Simulation summary

According to B3PW91, C18H22P2O4 in P-1, triclinic has a computed band gap of 4.55 eV.
According to GGA-PBEsol, Ni in I4/mmm has a net magnetic moment of 0.58 μB per atom. In the lab, Ni (fcc, Fm-3m) shows a saturation moment per atom of 0.606 μB (0 K).
According to r²SCAN, TiTa4C5 in R-3m, rhombohedral has a computed band gap of 0.00 eV.
According to rev-vdW-DF2, Sn2PdCa in Cmcm, orthorhombic has a density of states within about 0.2 eV of the Fermi level of 0.421 states/eV per atom.
At the r²SCAN level, WHf2S5Te in P3m1, trigonal (remark: doubtful: it includes the strain energy of another functional's geometry) shows a formation energy of -1.18 eV per atom.
At the HSE level, CsSbSeTe in R3m shows a computed band gap of 1.19 eV.
According to GGA-PBEsol, Zn2MgO3 in P3m1, trigonal (remark: doubtful) has a static dielectric constant of 8.6.
At the r²SCAN level, ZnMgAg2Pd4 in P4/mmm, tetragonal shows a formation energy of -0.41 eV per atom.